Q: What does r2SCAN-D4//ωB97X-D3(BJ) give for the gas-phase dissociative ionization e⁻ + Ge(CH2Ph)Cl3 → GeCl3 + CH2Ph⁺ + 2 e⁻ (remark: not checked against measurements)?
A: The 0 K thermochemical threshold energy is 9.88 eV.

Task: estimate the one-shot HSE06 on r2SCAN+rVV10 orbitals and geometries result for a free-standing (110) film of 12 cation layers cut from cubic (Fm-3m) HfO2 (bare, held to its symmetry) (remark: not checked against measurements; keeps its phase only while its symmetry is held; the k-mesh can miss a band edge).
Answer: IP (average of both sides) 5.87 eV, Eea averaged over the two sides 1.21 eV and calculated band gap (counting any surface states) 4.66 eV

Q: What does r2SCAN give for a Ga atom (bonded to 5 O; to 4 O without the defect; 3.65 Å from the defect) at an O vacancy holding one H (charge -1; as H on metal; the missing O was bonded to 1 In, 1 Ga and 2 Zn; nearest metals Ga at 1.2 Å, Ga at 1.7 Å, Ga at 2.8 Å, Zn at 3.0 Å and In at 3.3 Å) in a-InGaZnO4 (cooling rate 3 K/ps) (remark: such values missed their lab check; a learned potential made the glass; it may ionize in a larger cell; metals trap two of the electrons, and in HSE06 such forms are almost never as stable as charge +1)?
A: The ⁷¹Ga C_Q is 17.8 MHz and the η (EFG) is 0.53.

Q: What does HSE06-D3(BJ)//r2SCAN+rVV10 give for the reaction Sb (second layer) + Si (top layer) → Sb (top layer) + Si (second layer) (direct exchange between the top two layers; the two bonded atoms swap places directly, with no adatom or vacancy to help) on 2×1 reconstruction of the clean Si(001) surface (2.36 nm² cell) (remark: not checked against measurements; a bare dimer is flat rather than buckled in some state; its electronic state is in doubt)?
A: The energy of reaction is -1.15 eV.